DFT results

At the r2SCAN+SOC + Boltzmann transport with a constant mean free path level, AlPtLa (space group No. 62) (relaxed using the r2SCAN functional, b the shortest axis and c the longest) (remark: not checked against measurements) shows a three-axis-averaged transverse orbital Δρ/ρ(0) at Bℓ = 100 T nm (ℓ the mean free path) of 4.0 %, a three-axis-averaged transverse orbital Δρ/ρ(0) at Bℓ = 1000 T nm (ℓ the mean free path) of 92 %, an ordinary (orbital) longitudinal magnetoresistance averaged over three axes at a field–mean-free-path product of 100 T nm of 1.6 % and an ordinary (orbital) longitudinal magnetoresistance averaged over three axes at a field–mean-free-path product of 1000 T nm of 25 %.
At the LAK + Boltzmann transport with a constant mean free path level, TlPt$_{5}$Si (space group No. 123) (r2SCAN-optimized geometry) (remark: not checked against measurements) shows a three-axis-averaged transverse orbital Δρ/ρ(0) at Bℓ = 100 T nm (ℓ the mean free path) of 1.6 %, a three-axis-averaged transverse orbital Δρ/ρ(0) at Bℓ = 1000 T nm (ℓ the mean free path) of 40 %, an ordinary (orbital) longitudinal magnetoresistance averaged over three axes at a field–mean-free-path product of 100 T nm of 0.44 % and an ordinary (orbital) longitudinal magnetoresistance averaged over three axes at a field–mean-free-path product of 1000 T nm of 12 %.
According to HSE06 + Boltzmann transport with a constant mean free path, NiYSi (space group No. 62) (relaxed using the r2SCAN functional, b the shortest axis and c the longest) (remark: not checked against measurements) has a three-axis-averaged transverse orbital Δρ/ρ(0) at Bℓ = 100 T nm (ℓ the mean free path) of 2.2 %, a three-axis-averaged transverse orbital Δρ/ρ(0) at Bℓ = 1000 T nm (ℓ the mean free path) of 46 %, an ordinary (orbital) longitudinal magnetoresistance averaged over three axes at a field–mean-free-path product of 100 T nm of 1.3 % and an ordinary (orbital) longitudinal magnetoresistance averaged over three axes at a field–mean-free-path product of 1000 T nm of 23 %.
According to PBEsol + Boltzmann transport with a constant mean free path, Ca2Pt2In (space group C2/c) (r2SCAN structure, axes b < c < a) (remark: not checked against measurements) has a three-axis-averaged transverse orbital Δρ/ρ(0) at Bℓ = 100 T nm (ℓ the mean free path) of 3.0 %, a three-axis-averaged transverse orbital Δρ/ρ(0) at Bℓ = 1000 T nm (ℓ the mean free path) of 57 %, an ordinary (orbital) longitudinal magnetoresistance averaged over three axes at a field–mean-free-path product of 100 T nm of 1.4 % and an ordinary (orbital) longitudinal magnetoresistance averaged over three axes at a field–mean-free-path product of 1000 T nm of 29 %.
According to PBEsol + Boltzmann transport with a constant mean free path, Bi2Te3-type In2Te3 (space group R-3m) (r2SCAN structure) (remark: not checked against measurements; without dispersion, so weakly bound layers or chains may lie too far apart) has a three-axis-averaged transverse orbital Δρ/ρ(0) at Bℓ = 100 T nm (ℓ the mean free path) of 1.2 %, a three-axis-averaged transverse orbital Δρ/ρ(0) at Bℓ = 1000 T nm (ℓ the mean free path) of 60 %, an ordinary (orbital) longitudinal magnetoresistance averaged over three axes at a field–mean-free-path product of 100 T nm of 0.43 % and an ordinary (orbital) longitudinal magnetoresistance averaged over three axes at a field–mean-free-path product of 1000 T nm of 13 %.
At the PBEsol + Boltzmann transport with a constant mean free path level, Al$_{3}$Y$_{5}$C$_{4}$ (space group No. 127) (r2SCAN-optimized geometry) (remark: not checked against measurements) shows a three-axis-averaged transverse orbital Δρ/ρ(0) at Bℓ = 100 T nm (ℓ the mean free path) of 1.6 %, a three-axis-averaged transverse orbital Δρ/ρ(0) at Bℓ = 1000 T nm (ℓ the mean free path) of 47 %, an ordinary (orbital) longitudinal magnetoresistance averaged over three axes at a field–mean-free-path product of 100 T nm of 0.53 % and an ordinary (orbital) longitudinal magnetoresistance averaged over three axes at a field–mean-free-path product of 1000 T nm of 10 %.
According to LAK + Boltzmann transport with a constant mean free path, CsCl-type InLa (space group No. 221) (r2SCAN-optimized geometry) (remark: not checked against measurements; the lattice has imaginary phonons at 295 K in one or more functionals) has a three-axis-averaged transverse orbital Δρ/ρ(0) at Bℓ = 100 T nm (ℓ the mean free path) of 0.41 %, a three-axis-averaged transverse orbital Δρ/ρ(0) at Bℓ = 1000 T nm (ℓ the mean free path) of 27 %, an ordinary (orbital) longitudinal magnetoresistance averaged over three axes at a field–mean-free-path product of 100 T nm of 0.085 % and an ordinary (orbital) longitudinal magnetoresistance averaged over three axes at a field–mean-free-path product of 1000 T nm of 2.6 %.
At the r2SCAN+SOC + Boltzmann transport with a constant mean free path level, Ga (space group Cmce) (r2SCAN structure, axes a < c < b) (remark: not checked against measurements) shows a three-axis-averaged transverse orbital Δρ/ρ(0) at Bℓ = 100 T nm (ℓ the mean free path) of 4.8 %, a three-axis-averaged transverse orbital Δρ/ρ(0) at Bℓ = 1000 T nm (ℓ the mean free path) of 77 %, an ordinary (orbital) longitudinal magnetoresistance averaged over three axes at a field–mean-free-path product of 100 T nm of 1.7 % and an ordinary (orbital) longitudinal magnetoresistance averaged over three axes at a field–mean-free-path product of 1000 T nm of 28 %.
At the r2SCAN + Boltzmann transport with a constant mean free path level, Ni$_{5}$Sb$_{2}$ (space group No. 12) (r2SCAN-relaxed structure, b < c < a) (remark: not checked against measurements) shows a three-axis-averaged transverse orbital Δρ/ρ(0) at Bℓ = 100 T nm (ℓ the mean free path) of 3.8 %, a three-axis-averaged transverse orbital Δρ/ρ(0) at Bℓ = 1000 T nm (ℓ the mean free path) of 74 %, an ordinary (orbital) longitudinal magnetoresistance averaged over three axes at a field–mean-free-path product of 100 T nm of 2.2 % and an ordinary (orbital) longitudinal magnetoresistance averaged over three axes at a field–mean-free-path product of 1000 T nm of 32 %.
At the LAK + Boltzmann transport with a constant mean free path level, Cu$_{2}$TiP (space group No. 141) (r2SCAN-optimized geometry) (remark: not checked against measurements) shows a three-axis-averaged transverse orbital Δρ/ρ(0) at Bℓ = 100 T nm (ℓ the mean free path) of 4.2 %, a three-axis-averaged transverse orbital Δρ/ρ(0) at Bℓ = 1000 T nm (ℓ the mean free path) of 95 %, an ordinary (orbital) longitudinal magnetoresistance averaged over three axes at a field–mean-free-path product of 100 T nm of 1.3 % and an ordinary (orbital) longitudinal magnetoresistance averaged over three axes at a field–mean-free-path product of 1000 T nm of 22 %.
According to r2SCAN+SOC + Boltzmann transport with a constant mean free path, Li2Pd (space group P6/mmm) (r2SCAN structure) (remark: not checked against measurements; the lattice has imaginary phonons at 295 K in one or more functionals) has a three-axis-averaged transverse orbital Δρ/ρ(0) at Bℓ = 100 T nm (ℓ the mean free path) of 0.33 %, a three-axis-averaged transverse orbital Δρ/ρ(0) at Bℓ = 1000 T nm (ℓ the mean free path) of 17 %, an ordinary (orbital) longitudinal magnetoresistance averaged over three axes at a field–mean-free-path product of 100 T nm of 0.14 % and an ordinary (orbital) longitudinal magnetoresistance averaged over three axes at a field–mean-free-path product of 1000 T nm of 6.8 %.
At the PBEsol + Boltzmann transport with a constant mean free path level, TaBe12 (space group I4/mmm) (r2SCAN structure) (remark: not checked against measurements) shows a three-axis-averaged transverse orbital Δρ/ρ(0) at Bℓ = 100 T nm (ℓ the mean free path) of 2.5 %, a three-axis-averaged transverse orbital Δρ/ρ(0) at Bℓ = 1000 T nm (ℓ the mean free path) of 48 %, an ordinary (orbital) longitudinal magnetoresistance averaged over three axes at a field–mean-free-path product of 100 T nm of 1.2 % and an ordinary (orbital) longitudinal magnetoresistance averaged over three axes at a field–mean-free-path product of 1000 T nm of 27 %.